baddeleyite-type HfO2, pair made of a substitutional Y impurity at the Hf site and a substitutional C impurity at the O site, charge 0, spin 1/2, on the O site with 3 Hf at a mean 2.08 Å, about C1 symmetry, nucleus: Hf with 7 O at 2.04 to 2.24 Å, 3.15 Å from the atom with the most spin / r²SCAN on HSE06 geometries / ∫(ρ↑ − ρ↓) dV over the atom's Voronoi cell: 0.011 electrons
4H-SiC (P63mc), Cl on C's site next to Ti on Si's site, 4H polytype, charge +2, spin 1/2, on the quasi-cubic site of C and the quasi-cubic site of Si, about Cs symmetry, nucleus: Si with 4 C at 1.82 to 1.91 Å, 3.23 Å from the atom with the most spin, mean of 2 alike / PBEsol on HSE06 geometries / ∫(ρ↑ − ρ↓) dV over the atom's Voronoi cell: 0.007 electrons